Formula; Symmetry; Functional; Energy at which direct absorption first reaches 1 per micrometre [eV]; Computed blueshift of the absorption onset from the bandgap [eV]; Energy at which direct absorption first reaches 10 per micrometre [eV]; Direct absorption coefficient at 589 nm [per μm]; Ideal solar conversion efficiency of a 0.5 micron thick PV cell without phonon-assisted absorption [%]
VI2·2H2O; P-1; r²SCAN+U+rVV10 shifted to the HSE06 gap; 4.08; 0.40; 5.41; 0.00; 0.0
NaCeVF6; P-31c; r²SCAN+U shifted to the HSE06 gap; 3.72; 0.02; 3.72; 0.00; 0.4
MgSb2O2(PO4)2; P1; r²SCAN shifted to the HSE06 gap; 4.06; 0.16; 4.22; 0.00; 0.0
Li3Co2H9; P63/mmc; r²SCAN shifted to the HSE06 gap; 3.55; 0.16; 3.67; 0.00; 1.1